DFT results

Compound & Symmetry & Functional & Cell volume per atom [A^3/atom] \\
\hline
RbPtO$_{6}$I & P312 & SevenNet-0 (machine-learned potential) & 17.3 \\